Calculated properties

- the reaction CHC* → C2* + H* on Si-terminated MnP-type RhSi(011) (axes b < a < c): RPBE//rev-vdW-DF2 (remark: not checked against measurements) ΔE_r (each adsorbed species calculated separately) 0.87 eV
- gaseous CuO2, name: copper dioxide: r2SCAN-D4//ωB97X-D3(BJ) (remark: the doublet is spin-contaminated, so the true gap may differ much; a ground state's spin is unsure) E_elec(S = 1/2) − E_elec(S = 3/2) 0.00 eV
- amorphous InGaZnO_x (In/Ga/Zn molar ratio 4/2/3), O atom (of a hydroxyl; neighbours Zn at 2.02 Å (which has 4 O), Zn at 2.05 Å (4 O), In at 2.30 Å (6 O); H at 0.993 Å; 0.99 Å from the defect) at interstitial H (charge +1; as a hydroxyl; nearest metals Zn at 2.3 Å, Zn at 2.4 Å, In at 2.7 Å, In at 2.8 Å and Ga at 2.9 Å), 1 eV smearing, energy calibration from the experimental ZnO peak position: r2SCAN with half a core hole (remark: not checked against measurements; a learned potential made the glass; the structure isn't a minimum in HSE06; includes a lasting rearrangement of the glass) O K-edge absorption cross section at the 1st of 3 peaks 0.99 Mb, absolute height of the 2nd of 3 peaks in the oxygen K-edge absorption spectrum 1.07 Mb, σ_abs at the 3rd of 3 O K-edge peaks 1.29 Mb
- α-quartz silicon dioxide (P3221), fluorine–hydrogen complex (F_O–H_i), charge -1, spin 1/2, about C1 symmetry, nucleus: Si with 1 H at 1.63 Å, 3 O at 1.67 to 1.71 Å, 1 F at 1.68 Å and 1 Si at 2.58 Å, 2.58 Å from the atom with the most spin: PBEsol on HSE06 geometries (remark: this charge is never the stable one) N↑ − N↓ in the atom's Voronoi cell 0.108 electrons
- amorphous In-Ga oxide (In:Ga = 1:2), O atom (bonded to 1 In and 2 Ga; 3.98 Å from the defect) at interstitial H (charge +1; as a hydroxyl; nearest metals Ga at 2.5 Å, Ga at 2.5 Å, Ga at 2.7 Å, Ga at 3.3 Å and Ga at 3.5 Å): r2SCAN (remark: not checked against measurements; a learned potential made the glass; without the cell's charged background, about 0.2 eV higher per unit of positive charge; with the core hole its sign may differ) initial-state ΔBE(O 1s) vs. the O mean in the defect-free film -0.57 eV, O 1s binding energy shift in the initial-state approximation, relative to the same atom without the defect 0.09 eV
- ScAl (Pm-3m), bound H–vacancy pair, with the vacancy on the Sc site,, H with 2 Al and 3 Sc neighbors: r2SCAN (remark: rough, from a coarse k-mesh) relaxation volume ΔV_rel -8.4 Å^3
- CH3CC on Al/Rh-terminated RhAl(110): optB88-vdW//rev-vdW-DF2 (remark: the same calculation in rev-vdW-DF2 missed its lab check) formation energy relative to CH4(g) and H2(g) 3.47 eV
- interstitial N2 in a-InGaZnO with In:Ga:Zn = 3:2:1, at a void-edge site hosting molecular N2 at q = 0, neither N coordinated to a metal, E_F = E_C, N2 gas reference: HSE06 (relaxed in HSE06) (remark: a learned potential made the glass; not checked against measurements; without dispersion; one site in one model) formation energy at charge 0 1.41 eV
- (Ca, Ti)-codoped w-AlN with Ca on 12.5% and Ti on 12.5% of cation sites, unstressed single-domain crystal, disorder represented by a single Al36Ca6Ti6N48 quasirandom cell: PBEsol (remark: the same calculation in r2SCAN+rVV10 missed its lab check) 33 component of the piezoelectric strain tensor d 11.5 pm/V, 31 component of the piezoelectric strain tensor d -4.4 pm/V, 15 component of the piezoelectric strain tensor d -3.5 pm/V, effective d33,f of a film clamped by its substrate, along c 7.35 pm/V
- bare Cu(111), reaction [C5H7O2]* + Hf(OtBu)4 → OtBu* + [C5H7O2]Hf(OtBu)3* (Hf(OtBu)4 = tetrakis(tert-butoxo)hafnium) at a full inhibitor layer of acetylacetone (enol) (bound by Hacac → C5H7O2* + ½ H2; 2.7 per nm²), 1.48 nm² cell, gas at 10 Pa: transition-state theory on optB88-vdW//r2SCAN+rVV10 (remark: not checked against measurements; a product has no bond to the surface, and might desorb; from a constrained structure, not a true saddle; with estimated vibrations) log10 of the site-normalised net rate (s⁻¹) at 150 °C, parallel reactions not considered -6.6, log10 of the site-normalised net rate (s⁻¹) at 250 °C, parallel reactions not considered -6.2, log10 of the site-normalised net rate (s⁻¹) at 350 °C, parallel reactions not considered -5.9
- single Al atom on freestanding monolayer 1H-MoS2 with one Mo and its six coordinating S atoms removed: rev-vdW-DF2 on r2SCAN+rVV10 geometries (remark: the same calculation in r2SCAN+rVV10 missed its lab check; the empty opening is metastable) binding strength at the deepest site, measured from the isolated atom (positive if bound) 6.65 eV, energy at the most stable site relative to an adatom on the pristine sheet -5.15 eV
- Y-doped wurtzite Al0.83Sc0.17N with Y on 2.08% of cation sites, unstressed single-domain crystal, disorder represented by a single Al39Sc8YN48 quasirandom cell: HSE06 (remark: not checked against measurements) piezoelectric stress constant e33 1.97 C m⁻², piezoelectric stress constant e31 -0.67 C m⁻², piezoelectric stress constant e15 -0.31 C m⁻², piezoelectric modulus e31,f of a laterally clamped film -1.57 C m⁻²
- dissociation of adsorbed CHCHC into adsorbed CCHC and H on Co(0001): rev-vdW-DF2 (remark: not checked against measurements) ΔE_r (each adsorbed species calculated separately) 0.10 eV
- pristine (001) facet of m-HfO2, reacted HF (split into F (on Hf) and H (on O)), surface coverage 0.95 nm⁻²: r2SCAN on r2SCAN+rVV10 geometries (remark: the surface is metastable, as it has a lower form; other products may be lower) E_vac(with adsorbate) − E_vac(without adsorbate) 0.26 eV
- amorphous In-Ga-Zn oxide (In:Ga:Zn = 2:1:3), O atom (bonded to 1 In and 3 Zn; 3.98 Å from the defect) at an O vacancy holding two H (charge 0; as two H on metals; the missing O was bonded to 1 In and 2 Zn; nearest metals Zn at 2.2 Å, In at 2.2 Å, Zn at 2.4 Å, In at 2.9 Å and Zn at 3.2 Å): r2SCAN (remark: such values missed their lab check; a learned potential made the glass) nuclear quadrupole coupling constant C_Q of ¹⁷O 4.37 MHz, EFG tensor asymmetry 0.59
- gas-phase dissociative ionization e⁻ + InH2(NMe2) → InH2⁺ + NMe2 + 2 e⁻: CCSD(T)//ωB97X-D3(BJ) (remark: not checked against measurements) E_th (thermochemical, 0 K) 9.49 eV
- gas-phase reaction InH2Me → InH2 + Me: a collision-limit estimate on ωB97M-V//PBE0-D3(BJ) (remark: not checked against measurements) upper limit of log10 k∞ (k∞ in s⁻¹) at 200 °C -12.7, upper limit of log10 k∞ (k∞ in s⁻¹) at 300 °C -7.5, upper limit of log10 k∞ (k∞ in s⁻¹) at 400 °C -3.8
- free pair of neutral selenium atoms, energies in the center-of-mass system, collision at zero impact parameter, lowest state found: scalar-relativistic r2SCAN (remark: not checked against measurements) distance of closest approach at 1 eV 1.710 angstrom, distance of closest approach at 3 eV 1.653 angstrom, distance of closest approach at 10 eV 1.522 angstrom, distance of closest approach at 30 eV 1.331 angstrom, distance of closest approach at 100 eV 1.065 angstrom, distance of closest approach at 300 eV 0.823 angstrom
- the reaction H2* + F* → HF* + H* on Rh(111): RPBE//rev-vdW-DF2 barrier height from the separately adsorbed reactants 0.12 eV
- vitreous Hf2Si2O5N2, reaction Hf-N + NH3 → Hf-NH2 + H-N of one molecule with one Hf-N bond, one bond chosen as representative, 2.38 Å long, coordination 4 O + 2 N at the attacked Hf and 2 Si + 2 Hf at the leaving N, angles to the bond at that N 94°, 96°, 141°: r2SCAN on r2SCAN+rVV10 geometries (remark: the same calculation in r2SCAN+rVV10 missed its lab check on reaction energies; a learned potential made the glass; other bonds change too; the search is unsure in glasses with a metal) reaction energy ΔE referenced to the isolated molecule and the bare glass, negative if favorable 0.97 eV
- amorphous InGaZnO_x (In/Ga/Zn molar ratio 4/1/1), In atom (neighbours O at 2.07, 2.08, 2.10, 2.18, 2.29 and 2.54 Å; nearest metal Zn at 3.06 Å; 4.94 Å from the defect) at an O vacancy (charge +1; the missing O was bonded to 1 In, 1 Ga and 2 Zn; nearest metals Ga at 1.8 Å, In at 2.3 Å, Zn at 2.3 Å, Zn at 2.5 Å and Zn at 3.4 Å): LAK on r2SCAN geometries (remark: not checked against measurements; a learned potential made the glass; it may ionize in a larger cell; the isotropic part lacks core polarization; this form is never the stable one in HSE06) isotropic hyperfine constant A_iso of ¹¹⁵In 139 MHz, principal value of A(¹¹⁵In) with the smallest magnitude 134 MHz, intermediate-magnitude principal value of the ¹¹⁵In hyperfine tensor 135 MHz, principal ¹¹⁵In hyperfine coupling constant of greatest magnitude 149 MHz
- amorphous InGaZnO_x (In/Ga/Zn molar ratio 1/1/2), O atom (bonded to 1 In, 1 Ga and 1 Zn; 2.69 Å from the defect) at interstitial H (charge +1; as a hydroxyl; nearest metals Zn at 2.3 Å, Zn at 2.5 Å, Ga at 2.5 Å, In at 2.9 Å and Ga at 3.0 Å): LAK on r2SCAN geometries (remark: such values missed their lab check; a learned potential made the glass; the sign means little, as η is near 1) nuclear quadrupole coupling constant C_Q of ¹⁷O -4.05 MHz
- the gas-phase protolysis MoOF4 + N2H4 → MoO(NH2NH)F3 + HF: transition-state theory with Eckart tunneling on ωB97M-V//ωB97X-D3(BJ) (remark: this method missed its lab check on rates) log10 of the fraction of collisions leading to reaction at 100 °C (high-pressure limit) -5.5, log10 of the fraction of collisions leading to reaction at 200 °C (high-pressure limit) -5.5, log10 of the fraction of collisions leading to reaction at 300 °C (high-pressure limit) -5.5, log10 of the fraction of collisions leading to reaction at 400 °C (high-pressure limit) -5.4
- amorphous hydrogenated silicon carbonitride (a-SiCN:H) containing 21 at.% hydrogen (Si46N32C26H28 model), one Xe atom, most favorable site in one cell, center to nearest glass atom 2.35 Å before insertion, shortest contact after insertion 2.47 Å for Xe–H: r2SCAN+rVV10 (remark: not checked against measurements; the glass is a bond-switching model; bonds of the glass change; counted from a lower form of the glass) insertion energy (from the gas phase, negative when bound) -0.20 eV, change in zero-point energy on dissolution 0.01 eV
- Pt2Si3 (P63/mmc): rev-vdW-DF2 (remark: has imaginary modes) harmonic formation enthalpy at 298 K -0.483 eV/atom
- bcc wolfram, substitutional iridium dopant (IrW): PBEsol (remark: this method missed its lab check) elastic dipole P, with P_ij = P δ_ij (positive for expansion of the host) -2.6 eV
- isolated neutral Mn–Os atom pair, energies in the center-of-mass system, collision at zero impact parameter, lowest state found: scalar-relativistic r2SCAN (remark: not checked against measurements) distance of closest approach at 300 eV 0.846 angstrom, distance of closest approach at 1000 eV 0.640 angstrom, distance of closest approach at 3000 eV 0.4629 angstrom
- AlN in the NaCl (B1) structure containing 12.5% zinc and 12.5% silicon on the metal sites, σ = 0, single SQS configuration, Al36Zn6Si6N48: r2SCAN+rVV10 effective number of nearest neighbors of N 5.8, average bond length of N 2.015 angstrom
- amorphous-phase InGaZnO4, O atom (bonded to 1 In and 2 Ga; 3.89 Å from the defect) at interstitial H (charge +1; as a hydroxyl; nearest metals Zn at 2.3 Å, Ga at 2.4 Å, Zn at 2.8 Å, In at 3.0 Å and Ga at 3.1 Å): HSE06 on r2SCAN geometries (remark: such values missed their lab check; a learned potential made the glass; the structure isn't a minimum in HSE06; includes a lasting rearrangement of the glass) nuclear quadrupole coupling constant C_Q of ¹⁷O 6.15 MHz
- hydroxylated β-Ga2O3(010) surface (5.8 terminal OH nm⁻², 5.8 bridging OH nm⁻²), reaction O-H* + O-Sn(NMe2)3* → (O)2Sn(NMe2)2* + HNMe2 (later ligand exchange; following O-H* + Sn(NMe2)4 → O-Sn(NMe2)3* + HNMe2; the grafted Sn is bonded to one O and one OH of the surface), cell cross-section 1.37 nm² parallel to the surface: rev-vdW-DF2//r2SCAN+rVV10 (remark: not checked against measurements; the initial surface has a lower form) ΔE_rxn (separated products) 0.75 eV, reaction energy to separated products at the most favorable site found -0.12 eV, reaction energy to the adsorbed products, before desorption -0.67 eV
- dissociative (e,2e) ionization of gas-phase SiH2(CO) to CO⁺ and neutral SiH2: PBE0-D3(BJ)//ωB97X-D3(BJ) (remark: not checked against measurements) E_th (thermochemical, 0 K) 15.33 eV
- additional aluminum atom in the amorphous GeO2 matrix, q = +1, cell-to-cell mean: HSE06 on r2SCAN geometries (remark: not checked against measurements; a learned potential made the glass; a lower path may be missing) barrier for 10 Å migration out of its deepest site 3.90 eV